When the (530) Ag2PdS surface (Cmcm, #63) is calculated with r2SCAN, the work function is 4.37 eV. When WSnTiO7 (P2_1/c, #14) is calculated with r2SCAN+rVV10, the crystal density is 6.73 g/cm3 and the cohesive energy is 6.16 eV/atom. We ran HSEsol on Ag4Zn7Al4SnTe16 (P-4) and found that its atomic volume is 29.7 A^3/atom. We ran r2SCAN on K3Sc2H9 (P63/m) and found that its atomic volume is 23.2 A^3/atom. When Zr10C9 (C2/c, #15) is calculated with r2SCAN, the bulk modulus B_0 is 207 GPa. We ran r2SCAN on the (011) surface of BaNb3O6 (Immm) and found that its specific surface energy is 0.23 J/m². When GaAl3Te6 (Pm) is calculated with r2SCAN+rVV10, the crystal density is 4.60 g/cm3, the energy relative to competing phases is 36 meV per atom and the cohesive energy is 3.38 eV/atom. When Ni6WGe (P4/mmm, #123) is calculated with r2SCAN, the magnetization M is 0.00 μB/atom. When the (010) surface of Be2ReO(OH)N2 (Pmn21) is calculated with r2SCAN+rVV10, the specific surface energy is 0.80 J/m². We ran r2SCAN on BeAl2SiO6 (Pmna) and found that its magnetization M is 0.00 μB/atom. We ran HSE06 on ScY3O6 (R3, #146) and found that its calculated band-gap energy is 6.21 eV. When the (110) MoTh2O5 surface (I4/m, #87) is calculated with r2SCAN, the specific surface energy is 1.65 J/m².